Calculated properties

DFT (r2SCAN) run on orthorhombic CaAgIn (Imm2) finished: L* value = 84, CIELAB a* = 0.00, b* value = 2, colour coordinate C* (CIELAB) = 2
DFT (r2SCAN) run on HoB2 (P6/mmm) finished: L* value = 65, CIELAB a* = 0.00, b* value = 7, colour coordinate C* (CIELAB) = 7
DFT (r2SCAN) run on rhombohedral Pd2PtBi4 (R-3m) finished: L* value = 84, CIELAB a* = 3, b* value = 4, colour coordinate C* (CIELAB) = 5
DFT (r2SCAN) run on orthorhombic CuAuIn (Imma) finished: L* value = 85, CIELAB a* = 2, b* value = 2, colour coordinate C* (CIELAB) = 3
DFT (r2SCAN) run on orthorhombic YAlB4 (Pbam) finished: L* value = 73, CIELAB a* = 1, b* value = 4, colour coordinate C* (CIELAB) = 5
DFT (r2SCAN) run on HfPd5Zn4 (P4/mmm) finished: L* value = 79, CIELAB a* = 5, b* value = 9, colour coordinate C* (CIELAB) = 11
DFT (r2SCAN) run on orthorhombic Sr3RhGe3 (Cmcm) finished: L* value = 74, CIELAB a* = 1, b* value = 8, colour coordinate C* (CIELAB) = 8
r2SCAN+rVV10 run on BaAg2BiS4 (I-42m) finished: L* value = 64, CIELAB a* = -7, b* value = 1, colour coordinate C* (CIELAB) = 7
DFT (r2SCAN) run on orthorhombic Ta2Nb5Ru (Pbam) finished: L* value = 82, CIELAB a* = -1, b* value = 3, colour coordinate C* (CIELAB) = 3
r2SCAN+rVV10 run on wurtzite mercury telluride finished: L* value = 66, CIELAB a* = 2, b* value = -6, colour coordinate C* (CIELAB) = 6
r2SCAN+rVV10 run on Ba3RhBi (Pm-3m) finished: L* value = 72, CIELAB a* = -6, b* value = 1, colour coordinate C* (CIELAB) = 6
DFT (r2SCAN) run on Fe2RuGa (F-43m) finished: L* value = 82, CIELAB a* = -1, b* value = 7, colour coordinate C* (CIELAB) = 7